TaHfPS [Imm2, orthorhombic]; r²SCAN; theoretical density 10.67 g/cm³; formation energy ΔE_cp relative to the most competing phases 57 meV per atom; cohesive energy of the solid 6.47 eV per atom; density of states at the Fermi level 0.03 per eV per atom
Al₃AuFe₃Cs₄H₁₈ [R3, rhombohedral]; r2SCAN+rVV10; magnetic moment 0.00 μB/atom
Mg2Ni4SnSb [P4/mmm]; PBEsol; volume per atom 14.1 Å3/atom
La4Ga6O15 [Cm]; r²SCAN; calculated E_gap 3.88 eV
Fe₅SiB₂ [I4/mcm, tetragonal], (001) facet; r²SCAN; surface energy per unit area 2.30 J m-2
ordered Cd₀.₅Zn₀.₅SnAs₂ [I4̄, tetragonal], (100) facet; r2SCAN+rVV10; surface energy per unit area 0.92 J m-2
Ge2ON2 [Amm2]; r²SCAN; magnetic moment 0.00 μB/atom
HfNb3O6 [R-3]; r²SCAN; volume per atom 14.0 Å3/atom
Ti2TaS6 [P-31m]; r²SCAN; magnetic moment 0.00 μB/atom
Sn₇CeO₁₆ [Fmmm, orthorhombic], temperature: 300; Boltzmann equation in PET-OMat, on a structure that the potential relaxed and DFT didn't; relative contribution of four-phonon processes to the scattering of heat-carrying modes at 300 K, from the Boltzmann transport equation with a machine-learned potential 6.7 %; thermal-conductivity-weighted median phonon mean free path at 300 K from the BTE with a machine-learning interatomic potential 37.0 nm; κ_ph(300 K) along a from Boltzmann transport with a machine-learned force field 11.70 W/(m·K); κ_lat along the b axis at 300 K from the phonon Boltzmann equation with a machine-learned potential 10.45 W/(m·K); κ_L along c at 300 K (MLIP-BTE) 18.84 W/(m·K)
MoNOF₇ [R3m, rhombohedral]; the Bethe-Salpeter equation for an X-ray absorption spectrum (on r2SCAN's bands); X-ray absorption cross section at the first maximum of the nitrogen K edge from the Bethe–Salpeter equation 17.68 Mb
NbInO₃ [R3m, rhombohedral]; DD-r2SCANH with spin-orbit coupling; calculated E_gap 1.45 eV